DFT results

Pd8Zn9 (Immm) was studied in r2SCAN, where its bulk modulus equals 157 GPa.